Calculated properties

r²SCAN gives Ta-substituted rutile GeO₂ (P42/mnm) ([Ta] = 2.2×10²¹ cm⁻³, 6.25% of Ge sites) (periodic array of neutral dopants, at the undoped r2SCAN lattice, site symmetry mmm) (remark: not checked against measurements) an average Ta nearest-neighbor distance of 1.990 angstrom, a minimum nearest-neighbor bond length d_min of Ta of 1.985 angstrom, a d_max(Ta–NN) of 1.992 angstrom, a displacement of the Ta atom from its ideal lattice site of 0.00 angstrom, a total magnetic moment per dopant of 0.93 Bohr magnetons and a ⟨dNN⟩ of the replaced atom in the pure host of 1.888 angstrom.